Simulation summary

| compound | case | functional | remark | chain tilt angle from the surface normal [degrees] |
|---|---|---|---|---|
| bare Ag(111) | ordered monolayer of the carboxylic acid C12H24O3 (R-COOH → RCOO* + ½ H2, R = 11-hydroxyundecyl), 4.63 molecules per nm², 1 per cell | rev-vdW-DF2 | this kind of calculation missed its lab check; such tilts were far too large | 38 |
| bare (10-10) surface of GaN | ordered monolayer of the thiol C6H5F9S (R-SH → RS* + H*, R = 1H,1H,2H,2H-perfluorohexyl, H* on a surface anion), molecules packed at 2.03 per nm², 1 to a cell | rev-vdW-DF2 | this kind of calculation missed its lab check; such tilts were far too large | 76 |
| clean Al(111) single-crystal surface | ordered monolayer of the phosphonic acid C6H2F5O3P (R-PO(OH)2 → RPO3H* + ½ H2, R = pentafluorophenyl), molecules packed at 2.9 per nm², 1 to a cell | rev-vdW-DF2 | this kind of calculation missed its lab check; such tilts were far too large | 41 |
| clean Pt(111) single-crystal surface | ordered monolayer of the sulfonic acid C12H26O3S (R-SO3H → RSO3* + ½ H2, R = dodecyl), molecules packed at 3.75 per nm², 1 to a cell | rev-vdW-DF2 | this kind of calculation missed its lab check; such tilts were far too large | 47 |